Calculated properties

formula & symmetry & system & functional & remark & result \\
\hline
WV7CN5 & #38 & +1.8% [100]/[010] shear strain & DFT-PBE & - & density of states within about 0.4 eV of the Fermi energy 0.571 states/eV per atom; E$_{strained}$ − E$_{unstrained}$ 2.033 meV atom⁻¹; σ$_{shear}$ 3.619 GPa \\
TiNb$_4$VN$_6$ & No. 25 & P = 8 GPa & DFT-PBE & - & density of states within about 0.4 eV of the Fermi energy 0.512 states/eV per atom \\
AgH2N & I-4 & at 2 GPa & DFT-PBEsol & - & density of states within about 0.4 eV of the Fermi energy 0.143 states/eV per atom \\
YB$_{12}$ & No. 225 & - & revPBE & doubtful & density of states within about 0.4 eV of the Fermi energy 0.075 states/eV per atom \\